Computed values

Formula  Symmetry  System  Theory  Remark  Result
MgBeS2  I-42d  n-type carriers  HSE06 + SOC  -  600 K Seebeck coefficient when doped to 1e+18 carriers per cubic centimeter -467 μV/K; 600 K Seebeck coefficient when doped to 1e+19 carriers per cubic centimeter -272 μV/K; 600 K Seebeck coefficient when doped to 1e+20 carriers per cubic centimeter -107 μV/K
cubic Cs3Sb  Fm-3m  -  r2SCAN+rVV10  has imaginary modes  minimum phonon frequency (negative if imaginary) -19 cm^-1; highest phonon frequency ω_max 94 cm^-1; highest LO phonon frequency at Γ 94 cm^-1
K2BaMnV2O8  P-3m1  K 2p core level, reference: potassium, in space group 229  DFT-r2SCAN  -  binding energy below the valence band edge 292.02 eV; ΔBE -2.58 eV; core-level binding energy shift due to initial-state effects -3.75 eV; screening contribution to the core-level shift 1.17 eV
HgV2(P2O7)2  P-1  -  r2SCAN+U  -  ΔH_f -2.4 eV per atom